First-principles data

In the lab, AlN (P63mc) shows an ionisation energy of 9.5 eV (air-exposed epitaxial film, unchanged after sputter and anneal, synchrotron ARUPS). GGA-PBEsol gives cubic AlN(110) (F-43m) (t_film = 4.6 Å) an ionisation energy of 5.24 eV.
GGA-PBEsol gives Au2In4AgSn3 (Amm2) (remark: doubtful) an average DOS within approximately ±0.4 eV of the Fermi level of 0.413 states/eV per atom.
GGA-PBEsol gives Br(Te) (3-fold site) in a sheet of GeSb2Te4 (x_Br = 6.25%) a vertical distance between the top and bottom atoms of 10.65 Å, a mean dopant-site bond length (CN = 3) of 3.027 Å and a relative variation of the area per atom of 1.268 %.
GGA-PBE gives Ga(Si) (site 1 of 2) in HfZrSi2O8 (I-4) (sublattice concentration 1/4) a substitution energy E_sub of 4.67 eV.
LDA predicts that the (100) surface of CaCo2P2 (I4/mmm) (5.7 Å film) has an average DOS within approximately ±0.2 eV of the Fermi level of 0.511 states/eV per atom and a maximum local spin moment of 0.000 μB.
SevenNet-l3i5 (machine-learned potential) predicts that neutral Ga(Al) in GaZnAlO4 (R3m) (vs. pure elements, 28 atoms/cell) has an E_f of 2.44 eV.
GGA-PBE predicts that AuCuSn2(11-20) (P-3m1) (t_film = 6.5 Å) has an average DOS within approximately ±0.2 eV of the Fermi level of 0.584 states/eV per atom.
LDA gives MoGeSi(110) (I4mm) (t_film = 4.6 Å) (remark: doubtful: it includes the strain energy of another functional's geometry) a specific surface energy of 2.16 J/m2.
vdW-DF-C09 gives a 2D sheet of VOClBr (Imm2) (number of layers: 1) a net magnetic moment μ of 0.25 μB per atom.
rVV10 predicts that ordered Bi2S1.5Se1.5 (Pm) has an avg. interlayer spacing of 11.71 Å.
GGA-PBE predicts that a (001) film of Au3Ag2 (about 7 Å thick ({110} on the underlying cubic axes), with Cd for the outermost Ag) (remark: doubtful) has a work function of 3.79 eV.
GGA-PBEsol gives ordered Al0.75In0.25 (I4/mmm) a volume per atom of 18.9 Å³ per atom.
r²SCAN predicts that Ni3PdGe2Si2 (Pm) (remark: doubtful: it includes the strain energy of another functional's geometry) has a mixing energy relative to Ni2GeSi and Pd2GeSi in the Pmc21 structure of 18.76 meV per atom.
r²SCAN gives neutral Va(W) in W2B (I4/mcm) (24-atom host supercell, W-rich regime) an E_f of 2.60 eV.
SevenNet-l3i5 (machine-learned potential) gives SnHfGe2O8 (P2) a volume per atom of 11.0 Å³ per atom.
PET-OMat-S (machine-learned potential) gives the (110) surface of B2 NiAl (Pm-3m) (12.1 Å film) a specific surface energy of 1.57 J/m2.
In the lab, undoped InBO3 (calcite type, R-3c) shows a band gap of 5.3 eV (powder). HSE06@PBE gives a neutral O vacancy in calcite-type InBO3 (R-3c) (40-atom cell) a computed largest energy gap near the Fermi level of 3.029 eV and a computed electronic gap between occupied and empty levels of 3.029 eV.
GGA-PBEsol predicts that neutral Sb(As) in BAlAsSb (Pmm2) (32-atom supercell) has an average DOS within approximately ±0.4 eV of the Fermi level of 0.106 states/eV per atom.
GGA-PBE gives IrPd2NiGe2(010) (P2_1/m) (t_film = 7.5 Å) a specific surface energy of 1.43 J/m2.
GGA-PBEsol gives Ir(Os) (site 2 of 2) in OsSi (R3) (12.5% Ir-doped, under +1% (111) epitaxial strain) a unit cell dimension a of 6.774 Å, a lattice constant c of 8.209 Å, a mean dopant-site bond length (CN = 4) of 2.430 Å and a change in average atomic volume of 0.279 %.
GGA-PBEsol gives W2MoSi6(100) (C2/m) (t_film = 11.8 Å) (remark: doubtful: it includes the strain energy of another functional's geometry) a specific surface energy of 2.82 J/m2.
GGA-PBEsol gives β-Ge3N4 (P63/m) a volume per atom of 12.4 Å³ per atom.
PET-MAD-S 1.6+D3(BJ) (machine-learned potential) gives CaMg3Cl8 (C2/m) a GH of 14.13 GPa, a Hill-averaged Young's modulus of 35.37 GPa, a highest Gamma-point phonon wavenumber of the calculated cell of 346.2 1/cm, a mixing energy relative to MgCl2 and CaCl2 in the P-3m1 structure of 17.10 meV per atom and a ν_VRH of 0.252.
GGA-PBEsol predicts that TiPtPb (F-43m) has a volume per atom of 20.4 Å³ per atom.
rev-vdW-DF2 predicts that ordered SnSe0.625S0.375 (Cm) has a volume per atom of 26.4 Å³ per atom.
SevenNet-0 (machine-learned potential) predicts that LaFe2Si2(100) (I4/mmm) (t_film = 6.1 Å) has a specific surface energy of 1.53 J/m2.
As measured, GaN (P63mc) has a bulk modulus of 204 GPa (300 K). MACE-MPA-0 (machine-learned potential) predicts that wurtzite GaN (P6_3mc) has a bulk modulus B of 155 GPa.
rSCAN gives Ti3W2Si3 (P63/mcm) (remark: doubtful: the average over energy may be far from the value at the Fermi level itself, and can even change the other way) an average DOS within approximately ±0.4 eV of the Fermi level of 0.621 states/eV per atom.
WC predicts that the (110) surface of rock-salt TiN (Fm-3m) (10.5 Å film) (remark: doubtful: it includes the strain energy of another functional's geometry) has a specific surface energy of 3.08 J/m2.
PBE+D3 gives a 2D sheet of C a work function of 4.38 eV.
LDA gives a sheet of BiNbS2Se2 (Pm) (2 layers) (remark: doubtful) an ionisation energy of 5.71 eV.
GGA-PBEsol gives ZrTiSi2O8 (P1) a GH of 15.22 GPa, a Hill-averaged Young's modulus of 31.66 GPa, a ν_VRH of 0.040, a polycrystalline longitudinal sound velocity of 3.602 km s⁻¹, a polycrystalline transverse sound velocity of 2.493 km s⁻¹ and a Debye temperature (elastic) of 306.5 K.